First-principles data

At the r2SCAN+rVV10 level, rhombohedral Al₂S₃ (#167) (P = 4 GPa) shows a cell volume per atom of 17 Å³ per atom.

According to rVV10, Ga2SeS (P3m1) (+0.5% uniaxial strain along [1-100]) has a cell volume per atom of 24 Å³ per atom.

At the PBEsol level, rhombohedral BeHg₄SSe₄ (#160) shows a cell volume per atom of 26 Å³ per atom.

At the LDA level, tetragonal WIr₂Ni (#123) shows a cell volume per atom of 13 Å³ per atom.